Calculated properties

According to DFT-r2SCAN, K2FCl (R-3m) has a cell volume per atom of 24 Å³/atom.
At the PET-OMat-S (machine-learned potential) level, ordered In0.2Al0.8Sb (Imm2, No. 44) shows a G_Hill of 25.32 GPa, an aggregate Young's modulus Y (VRH) of 63.99 GPa, a Poisson's ratio νH in the Hill approximation of 0.264, a Vickers hardness HV from an empirical formula of 3.823 GPa, a polycrystalline longitudinal elastic wave velocity vl of 4.234 km s⁻¹ and a shear sound speed (polycrystalline) of 2.398 km s⁻¹.
According to DFT (LDA), CdI2Cl (C2, No. 5) has a cell volume per atom of 36 Å³/atom.
At the DFT-PBEsol level, potassium barium sulfide (K2BaS2) (I4/mmm, No. 139) shows a cell volume per atom of 29 Å³/atom.
According to DFT-r2SCAN, the Ti-Rh-Cu-Ga compound TiRhCuGa (F-43m, No. 216) has a cell volume per atom of 14 Å³/atom.
At the AM05 level, the Nb-Cu-Ni compound NbCuNi6 (Cmmm, No. 65) shows a cell volume per atom of 11 Å³/atom.
At the DFT-r2SCAN level, GeC (P42/mnm, No. 136) (in the unit cell of SiC) shows a theoretical smallest direct gap of 2.882 eV.
At the DFT-HSE06 level, ordered MoGe0.5Si1.5 (P4mm, No. 99) (remark: without LO-TO splitting) shows an ω_max(Γ) of 448 cm^-1.